crystal, symmetry, case, theory, remark, result
Fe3Al3Sn2, P-1, -, r²SCAN, -, formation energy 0.06 eV per atom
Pt5S4, P21/c, (30-4) facet, r2SCAN+rVV10, perhaps lowered by a distortion, surface energy per unit area 1.17 J m-2
orthorhombic V2C, -, oxygen interstitial, r²SCAN, -, binding energy of an extra oxygen atom to the host lattice 3.14 eV; change in cell volume induced by one extra oxygen atom 3.5 Å³; change in total magnetic moment of the cell on adding one O atom 0.00 μB
In6Se7, P21/m, -, r2SCAN+rVV10, -, crystallographic density Dx 6.16 g/cm³; decomposition energy (negative if stable) 16 meV atom⁻¹; cohesive energy of the solid 3.32 eV per atom; electronic DOS g(EF) 0.00 per eV per atom